formula, symmetry, functional, result
Au3Pd3Mn2, #71, r2SCAN, manganese 3d density of states at the Fermi energy per eV per manganese atom 0.15; palladium 4d density of states at the Fermi energy per eV per palladium atom 0.19; gold 5d density of states at the Fermi energy per eV per gold atom 0.045
TlAuPaTe4, P21/m, r2SCAN+rVV10, thallium 6s density of states at the Fermi energy per eV per thallium atom 0.001; thallium 6p density of states at the Fermi energy per eV per thallium atom 0.025; gold 5d density of states at the Fermi energy per eV per gold atom 0.026; protactinium 6d density of states at the Fermi energy per eV per protactinium atom 0.061; protactinium 5f density of states at the Fermi energy per eV per protactinium atom 1.15; tellurium 5s density of states at the Fermi energy per eV per tellurium atom 0.004